## a-SiO2 with 4.1 OH groups per nm² after chemisorption of Ru(PhEt)(Et-chd) at a surface O-H site to form O-Ru(PhEt)(Et-chd·H)*, H2 adsorbed, 1.45 nm² surface unit cell
r2SCAN+rVV10 results
remark: one patch of a glass that a learned potential made; the precursor's own reaction is doubtful; the slab has a lower form
shortest hydrogen–oxygen distance, from the molecule to the surface: 2.64 angstrom
Bader net charge of the adsorbate: 0.00 e